Calculated properties

Ga2InSb2 [P-3m1] | PET-OMat-S (machine-learned potential) | shear modulus (Hill average) 11.84 GPa | Young's modulus (Hill average) 31.61 GPa | elastic constant C11 53.19 GPa | elastic constant C12 32.81 GPa | elastic constant C13 20.28 GPa | elastic constant C33 41.34 GPa
AlInS3 [R3m] | rev-vdW-DF2 | shear modulus (Hill average) 21.55 GPa | Young's modulus (Hill average) 55.12 GPa | elastic constant C11 110.2 GPa | elastic constant C12 37.03 GPa | elastic constant C13 19.45 GPa
Pb3SnTe4 [C2/m] | PET-MAD-S 1.6 (machine-learned potential) | shear modulus (Hill average) 20.49 GPa | Young's modulus (Hill average) 52.22 GPa | Poisson's ratio (Hill average) 0.275 | longitudinal speed of sound in a polycrystal 2.959 km/s | transverse speed of sound in a polycrystal 1.650 km/s | elastic Debye temperature 168.0 K
FeV4W3 [Im-3m] | PET-OMat-S (machine-learned potential) | shear modulus (Hill average) 81.83 GPa | Young's modulus (Hill average) 219.3 GPa | highest zone-centre vibration of the computed cell 308.2 cm⁻¹ | energy of mixing from VW and VFe in the Pm-3m structure 18.39 meV/atom | Poisson's ratio (Hill average) 0.340 | longitudinal speed of sound in a polycrystal 5.305 km/s
Zn2Hg2SeS2Te [Pm] | Stillinger-Weber (force field) | shear modulus (Hill average) 25.48 GPa | Young's modulus (Hill average) 68.16 GPa | highest zone-centre vibration of the computed cell 412.1 cm⁻¹ | Poisson's ratio (Hill average) 0.337 | longitudinal speed of sound in a polycrystal 3.951 km/s | transverse speed of sound in a polycrystal 1.957 km/s
MgZr3 [Pmm2] | PET-OMat-S (machine-learned potential) | shear modulus (Hill average) 25.06 GPa | Young's modulus (Hill average) 67.26 GPa | Poisson's ratio (Hill average) 0.342 | longitudinal speed of sound in a polycrystal 4.386 km/s | transverse speed of sound in a polycrystal 2.149 km/s | elastic Debye temperature 253.4 K
AlNbO6PbSr [F-43m] | SevenNet-l3i5 (machine-learned potential) | shear modulus (Hill average) 85.73 GPa | Young's modulus (Hill average) 219.7 GPa | highest zone-centre vibration of the computed cell 793.0 cm⁻¹ | Poisson's ratio (Hill average) 0.281 | longitudinal speed of sound in a polycrystal 6.406 km/s | transverse speed of sound in a polycrystal 3.535 km/s
AlGaIn2Se6 [P1] | MACE-MPA-0 (machine-learned potential) | shear modulus (Hill average) 15.07 GPa | Young's modulus (Hill average) 37.88 GPa | highest zone-centre vibration of the computed cell 365.2 cm⁻¹ | Poisson's ratio (Hill average) 0.257 | longitudinal speed of sound in a polycrystal 3.147 km/s | transverse speed of sound in a polycrystal 1.801 km/s